trigonal WTeReO<sub>9</sub> (space group P3m1) / DFT (PBEsol) / atomic volume: 13.6 A^3/atom